Co4H [I4/mmm] by r²SCAN => ρ 8.69 g/cm^3, ΔE vs. competing phases 83 meV atom⁻¹, cohesive energy 4.17 eV atom⁻¹, electronic DOS g(EF) 0.74 per eV per atom
LiV2F6 [P321] by r2SCAN+U => maximum local magnetic moment 2.16 μ_B, μ0M 0.59 T, energy gain of the FM state over the most stable alternative spin configuration 11 meV per magnetic atom
La3In [Pmmn] by the RPA on formation and cohesion (on PBEsol's orbitals) (remark: from fcc In) => formation energy in the random phase approximation -0.29 eV atom⁻¹
CuV3O7 [C2] by GGA-PBE => volume per atom 12.1 Å³ per atom
SrEuZr2O6 [R32] by r2SCAN+rVV10 => theoretical lowest direct bandgap 0.30 eV
HfF [R-3m] by r2SCAN+rVV10 => volume per atom 15.7 Å³ per atom
K2Ga2Te3 [C2/m] by HSE => theoretical lowest direct bandgap 1.80 eV
ScZrGe [I4/mmm] by r²SCAN => ρ 5.62 g/cm^3, ΔE vs. competing phases 85 meV atom⁻¹, cohesive energy 5.26 eV atom⁻¹, electronic DOS g(EF) 0.86 per eV per atom
GeBr2Cl [C2/m] by r2SCAN+D4 => volume per atom 34.0 Å³ per atom
SrMn2Ge2 [I4/mmm] by r²SCAN => volume per atom 20.3 Å³ per atom
TmNiB2 [Pnma] by GGA-PBE => E_f -0.52 eV atom⁻¹
ZrTi2S6 [P-31m] by r2SCAN+rVV10 => volume per atom 20.5 Å³ per atom
CrVO4-type TiPO4 [Cmcm] by r2SCAN+U => ρ 3.50 g/cm^3, ΔE vs. competing phases -46 meV atom⁻¹
Tl2Pb3Se4 [C2/m] by r2SCAN+rVV10 => magnetization M 0.00 μB/atom
Cs2CaLuI6 [P-6m2] by r²SCAN => E_f -1.67 eV atom⁻¹
MgSn2F6 [C2/c] by r²SCAN => magnetization M 0.00 μB/atom
KAuS2 [Pbam] by r²SCAN => B0 26 GPa
SiPNH6 [P-1] by r2SCAN+D4 => E_f -0.12 eV atom⁻¹
Ca2Ir2Ge [C2/c], spin-restricted by r²SCAN => ρ 8.60 g/cm^3, cohesive energy 5.17 eV atom⁻¹, electronic DOS g(EF) 0.18 per eV per atom
ThTa2O7 [C2/m] by r²SCAN => volume per atom 12.5 Å³ per atom
KMgP [P4/nmm] by GGA-PBE => theoretical VBM–CBM gap 1.67 eV
CaB2C2 [I4/mcm] by HSE => magnetization M 0.00 μB/atom
CaYMn2O6 [Pmn21] by r2SCAN+U => E_f -2.81 eV atom⁻¹
Cs2LiPO4 [Cmc21] by r²SCAN => magnetization M 0.00 μB/atom